DFT results

## Ca-Zn-Ga compound Ca₂ZnGa₂ (space group No. 63)
r2SCAN+rVV10, from the Fermi surface results
⟨ħω_p⟩: 4.39 eV

## Y3Hg5 (space group P-62m)
r2SCAN+rVV10, from the Fermi surface results
⟨ħω_p⟩: 4.47 eV

## Ti-Nb-Mo compound Ti₆NbMo (space group No. 166)
r2SCAN, from the Fermi surface results
⟨ħω_p⟩: 3.62 eV

## B19 AuCd
r2SCAN+rVV10, from the Fermi surface results
⟨ħω_p⟩: 8.93 eV

## yttrium ruthenium phosphide YRu₂P₂ (space group No. 139)
PBEsol, from the Fermi surface results
⟨ħω_p⟩: 4.32 eV

## Lu4PbC2Sb (space group Pmma)
r2SCAN+rVV10, from the Fermi surface results
⟨ħω_p⟩: 4.01 eV

## PaRuSn (space group F-43m)
r2SCAN, from the Fermi surface results
⟨ħω_p⟩: 2.97 eV

## La2CBr (space group R-3m)
r2SCAN, from the Fermi surface results
⟨ħω_p⟩: 3.24 eV

## Th-Pd-Ga compound ThPdGa₂ (space group No. 63)
r2SCAN, from the Fermi surface results
⟨ħω_p⟩: 3.10 eV

## barium silver copper telluride BaAg₂CuTe₃ (space group No. 11)
r2SCAN, from the Fermi surface results
⟨ħω_p⟩: 3.42 eV

## NiAs-type FeN (space group No. 194)
r2SCAN, from the Fermi surface results
⟨ħω_p⟩: 2.41 eV

## barium magnesium rhodium hydride BaMg₂RhH₈ (space group No. 164)
r2SCAN+rVV10, from the Fermi surface results
⟨ħω_p⟩: 2.98 eV